compound; space group; system; theory; remark; result
bare C54-TiSi2(001); -; "Al atom (in C2H6Al; bonded to 2 C, and to 2 Si and 2 Ti of the surface) of reacted AlHMe2 (split into C2H6Al (on Si and Ti) and H (on Si and Ti)), coverage 0.64 per nm²"; r2SCAN ΔSCF on r2SCAN+rVV10 geometries; "its lab check passed, but had no case like this; the thin slab distorts; the surface is metastable, as it has a lower form; its calibration, in a metal, may not carry over; other products may be lower"; core-level Al 2p3/2 binding energy (from the Fermi level, calibrated to one measured line) 72.61 eV
OZn; -; Mg(Zn)–V(O) complex, net spin moment: 0 μB for charge +2, 1 μB for charge +1; HSE06; "one charge is never the lowest (negative U); the pair isn't bound at some charges"; "transition level above valence band (+2/+1) 2.05 eV; transition level below conduction band (+2/+1) 0.49 eV"
4H-CSi; P6_3mc, hexagonal; Si(C)–Si(C) complex, minimum-energy configuration at every charge state; DD-r2SCAN; not checked against measurements; "lowest principal value of the elastic dipole (positive if it expands the crystal) (charge 0) 41.4 eV; middle principal value of the elastic dipole (positive if it expands the crystal) (charge 0) 46.8 eV; highest principal value of the elastic dipole (positive if it expands the crystal) (charge 0) 47.9 eV"
alpha-quartz SiO2; P3221; B on Si's site next to P on Si's site, net spin 0 μB at charge 0 and 1 μB at charge -1, in a metastable form at charge 0; HISS; "one charge is never the lowest (negative U); such values missed their lab check"; "vertical photoionization energy (electron release from charge -1) 4.52 eV; vertical emission energy if radiative (hole capture at charge -1) 4.46 eV"
m-O2Zr; -; Ga(Zr)–Sc(Zr) complex, charge -1, spin 1/2, about C1 symmetry, nucleus: Ga with 6 O at 1.92 to 2.11 Å, part of the defect, 2.11 Å from the atom with the most spin; PBEsol on HSE06 geometries; "this charge is never the stable one; the isotropic part lacks core polarization"; "isotropic ⁶⁹Ga hyperfine coupling a -61.0 MHz; axial ⁶⁹Ga hyperfine coupling b (A∥ = a + 2b) -0.94 MHz"
*N2O → *N2 + *O on Mo(110) predosed with chlorine to 8.9 atoms nm⁻²; -; periodic surface cell of 1.12 square nanometres; optB88-vdW//rev-vdW-DF2; "the same calculation in rev-vdW-DF2 missed its lab check on clean surfaces' barriers; the barrier may be far too high, as the path may not begin at the reactant's lowest pose; the layer rearranges into a higher form than its reference, and a lower one may exist"; energy of the transition state relative to the gas-phase reactant -0.54 eV
W(110) (clean surface); -; ordered monolayer of the carboxylic acid C12H22O2 (R-COOH → RCOO* + ½ H2, R = undec-10-enyl), 4.04 molecules per square nanometre, with 2 in the computational cell; rev-vdW-DF2; "not checked against measurements; a carboxylate has bent over, and binds through its carbon too"; "reaction energy per molecule (from the uncoated surface and the gas, negative if favourable) -3.00 eV; reaction energy per area (from the uncoated surface and the gas, negative if favourable) -12.1 eV/nm²"
reconstructed amorphous HfO2 with F; -; recoil ejection of O from the surface, O atom 2.49 Å below the topmost atom, with 2 O-Hf bonds to the surface, 13.32 eV recoil along the outward surface normal, 1.19 nm² cell, 0 K, single trajectory; r2SCAN molecular dynamics; a learned potential made the glass; "force pulling the O back (at 45.45 fs) 0.65 eV/Å; force pulling the O back (at 56.44 fs) 0.37 eV/Å"